First-principles data

Within r2SCAN, an O vacancy near the interface of monoclinic HfO2(001) on amorphous SiO2 (2.0 Å into the amorphous SiO2 from interface 1, at a site bonded to 2 Si) (remark: one site in one model; a nearby site is lower; a lower state of another sort isn't counted; the same calculation in HSE06 missed its lab check) is found to have a transition level above valence band of monoclinic HfO2 (+2/0) of 3.36 eV.